Calculations on trigonal hafnium ruthenium bismuth arsenide Hf3Ru3BiAs2 in P3 (+4.5% biaxial strain parallel to (0001)) with GGA-PBE yield an average DOS within approximately ±0.2 eV of the Fermi level of 0.741 states/eV per atom.
With r²SCAN, we obtain for monoclinic Pt3PdGe2Si2 in Pm (+1.5% biaxial strain parallel to (010)) an average DOS within approximately ±0.2 eV of the Fermi level of 0.258 states/eV per atom, a strain energy per atom of 4.955 meV per atom and an average in-plane stress (tensile positive) of 3.210 GPa.
With WC, we obtain for orthorhombic AuTe2I in Pmma (remark: doubtful) an average DOS within approximately ±0.2 eV of the Fermi level of 0.149 states/eV per atom.
Calculations on Zn3Au3Si2 in Pmmm (at 8 GPa) with LDA (remark: doubtful: the k-mesh, or the interpolation on it, may be too coarse) yield an average DOS within approximately ±0.2 eV of the Fermi level of 0.328 states/eV per atom.
Calculations on orthorhombic lead hydride PbH4 in Cmcm with GGA-PBEsol yield an average DOS within approximately ±0.2 eV of the Fermi level of 0.186 states/eV per atom.
Calculations on FeB-type titanium monosilicide (+1% strain along [010], no Poisson relaxation) with r²SCAN yield an average DOS within approximately ±0.2 eV of the Fermi level of 0.275 states/eV per atom, a strain energy per atom of 1.257 meV per atom and a tension-positive uniaxial stress of 2.820 GPa.
With MS2, we obtain for L12 Mg3Sn an average DOS within approximately ±0.2 eV of the Fermi level of 0.394 states/eV per atom.
With GGA-PBEsol, we obtain for orthorhombic intermetallic MoAg in Cmmm an average DOS within approximately ±0.2 eV of the Fermi level of 0.691 states/eV per atom and an avg. Fermi velocity vF of 5.630 10⁵ m/s.
With WC, we obtain for GeSiC in P3m1 an average DOS within approximately ±0.2 eV of the Fermi level of 0.173 states/eV per atom.
With GGA-PBE, we obtain for tetragonal sodium iron arsenide in P4/nmm (-2% biaxial strain parallel to (001)) (remark: doubtful) an average DOS within approximately ±0.2 eV of the Fermi level of 0.613 states/eV per atom.
Calculations on a nanosheet of Fe2STe (uniaxial strain εyy = +2.4%, y in-plane and ⊥ shortest lattice vector) with MS2 yield an average DOS within approximately ±0.2 eV of the Fermi level of 0.690 states/eV per atom.
Calculations on orthorhombic Ni2GeSi in Pmn21 (uniaxial [100] strain of -1.5%) with GGA-PBE yield an average DOS within approximately ±0.2 eV of the Fermi level of 0.287 states/eV per atom, a strain energy per atom of 0.748 meV per atom and a tension-positive uniaxial stress of -0.823 GPa.